Simulation summary

Crystal & Symmetry & System & Method & Remark & Result \\
\hline
Ca$_3$BN$_3$ & P4/mmm, no. 123 & (110) facet, 10.1 Å thin film & HSE06@PBE & - & ionization energy 3.56 eV \\
Ba$_2$PtLiAs$_2$ & Amm2, no. 38 & - & GGA-PBEsol & doubtful & density of states within about 0.4 eV of the Fermi level 0.394 states/eV per atom \\